Computed values

Calculations on CrVSb2 (P-3m1) with PET-OMat-S (machine-learned potential) (remark: without LO-TO splitting) yield a highest phonon wavenumber at q = 0 (without LO–TO splitting) of 234 cm-1. With r2SCAN+rVV10, we obtain for Ta2Mo2SSe7 (P3m1) an electronic DOS in a window of about ±0.4 eV centered on the Fermi energy of 0.333 states/eV per atom. With r2SCAN meta-GGA, we obtain for Ga5AlP6 (P3m1) a calculated band gap of 1.77 eV. Measurements on unstrained CuO (C2/c) find a density of 6.4 g/cm³ (293 to 298 K). Calculations on CuO (P42/mmc) (+1.6% biaxial strain in the (001) plane) with r2SCAN meta-GGA yield a lattice constant a of 2.945 Å, a cell length c of 5.078 Å, a density ρ of 5.999 g/cm3, a nearest-neighbor distance averaged over all atoms of 1.944 Å, a d_min(O–first shell) of 1.944 Å and a longest O–X distance (X = first-shell neighbor) of 1.944 Å. Calculations on Sr2LaRuO6 (R-3) with r2SCAN meta-GGA yield a calculated band gap of 1.09 eV. With rVV10, we obtain for TiPtSe4 (P2/m) a heat of formation of -0.64 eV/atom. With PBE+D3, we obtain for NaHZnP2O7 (P-1) (remark: doubtful: it includes the strain energy of another functional's geometry) a heat of formation of -2.03 eV/atom. With revPBE, we obtain for Mg3Cd4HgS8 (Pm) (on the lattice of Mg3Cd4HgSe8) a calculated direct band gap of 1.290 eV.